When a neutral manganese antisite on the vanadium site in YMnVSi₂ [I4̄m2] (25-atom supercell, referenced to the pure elements) is calculated with DFT-PBEsol (remark: doubtful), the defect formation energy is -0.2 eV.

We ran rSCAN on ScAl₃C₃ [P6₃/mmc] and found that its calculated widest band gap in the vicinity of the Fermi level is 0.260 eV and its calculated gap between the highest occupied and lowest unoccupied levels is 0.260 eV.

When a neutral nitrogen antisite on the carbon site in HfZr₃CN₃ [Pm3̄m] (supercell of 32 atoms) is calculated with DFT-HSE06, the mean density of states in a window of roughly ±0.4 eV centred on EF is 0.265 states/eV per atom.

When a magnesium-on-copper substitution in Cu₂MnZrS₄ [Fmm2] (substituted fraction x = 1/8) is calculated with DFT-PBEsol, the M_tot per cell is 0.996 Bohr magnetons and the largest atomic spin magnetic moment is 3.898 Bohr magnetons.

When the (112̄0) facet of CdHg₂Zn₂S₅ [R3m] (8.0 Å thick film) is calculated with PET-OMat-S (machine-learned potential), the surface energy per unit area is 0.2 J m-2.

When the (100) surface of Mg3Zn2 [Immm] (4.4 Å film) is calculated with r²SCAN+D3(BJ), the surface energy per unit area is 1.0 J m-2.

When a neutral Pd-on-Zn antisite (site 2 of 3) in La2Pd3Zn4Al [P-4m2] (30-atom cell) is calculated with rev-vdW-DF2, the mean density of states in a window of roughly ±0.4 eV centred on EF is 0.528 states/eV per atom.

When the (11-20) surface of Sr2PtAl [R3m] (6.5 Å film) is calculated with MACE-MPA-0 (machine-learned potential), the surface energy per unit area is 0.5 J m-2.

When an indium-on-aluminum substitution (next to 12 Al) in AuAl₇ [Fm3̄m] (substituted fraction x = 1/56) is calculated with DFT-r2SCAN, the length of lattice vector a is 8.006 Å, the average bond length at the dopant site (12 nearest neighbors) is 2.896 Å and the relative change in volume per atom is 0.903 %.

When a neutral silver antisite on the aluminum site in Sc₄Ag₂ZnAl [R3̄m] (supercell of 32 atoms) is calculated with DFT-PBEsol, the mean density of states in a window of roughly ±0.4 eV centred on EF is 0.941 states/eV per atom.

When Ca₃Ag₂ [P4/mbm] is calculated with r²SCAN+SOC, the atomic volume is 29 Å³/atom.

When Ni substituting for Ti (12-fold site) in Ti5Se4 [I4/m] (1 in 15) is calculated with MACE-MPA-0 (machine-learned potential), the energy of substitution is 0.9 eV.

When a neutral Y vacancy in Y3Au2Ag3 [P31m] (24-atom cell, from the pure elements) is calculated with DFT-PBEsol, the defect formation energy is 2.9 eV.

When the (010) facet of In₂AlP₃ [Cm] (6.1 Å thick film) is calculated with HSE12, the calculated direct band gap is 1.601 eV.

We ran DFT-PBEsol on the (101̄0) facet of GdLa₂O₃ [P3̄m1] (12.2 Å thick film) and found that its work function φ is 3.0 eV.

When ZnGa₂Po₃Te [Cm] is calculated with DFT-PBEsol, the average distance from Po to its 3 nearest neighbors is 2.735 Å and the average distance from Te to its 3 nearest neighbors is 2.654 Å.

We ran DFT-r2SCAN on B substituting for Te (12-fold site) in Pd20Te7 [R-3] (1 in 7) and found that its energy of substitution is 1.7 eV.

We ran DFT-HSE06 on Rb2KAt3 [P-3m1] and found that its heat of formation is -1.7 eV/atom.

We ran WC on the (112̄0) facet of CoCu₃Al₆ [P3m1] (6.1 Å thick film) and found that its mean density of states in a window of roughly ±0.2 eV centred on EF is 0.402 states/eV per atom.

We ran DFT-r2SCAN on a (001) thin film of ZrTa₈Nb₂ (film thickness ~7 Å, plane indexed on the ordered lattice, V replacing the outermost Ta atoms) and found that its mean density of states in a window of roughly ±0.2 eV centred on EF is 1.142 states/eV per atom.

We ran DFT-r2SCAN on an indium-on-aluminum substitution (site 1 of 2) in ordered W₁.₅Mo₁.₅Al [Pmm2] (substituted fraction x = 1/8) and found that its mean density of states in a window of roughly ±0.4 eV centred on EF is 0.404 states/eV per atom.

When the (112̄0) facet of hexagonal CsVCl₃ (14.4 Å thick film) is calculated with r²SCAN+rVV10 (remark: not the ground state), the electron affinity χ is 2.4 eV.

When an arsenic-on-nitrogen substitution (site 2 of 2) in Nb₆CN₂ [P312] (substituted fraction x = 1/6) is calculated with SevenNet-l3i5 (machine-learned potential), the energy of substitution is 3.3 eV.

We ran DFT-r2SCAN on a calcium-on-barium substitution in BaLaZn₄ [P6/mmm] (Ca doping level: 11.1%) and found that its mean density of states in a window of roughly ±0.4 eV centred on EF is 0.694 states/eV per atom.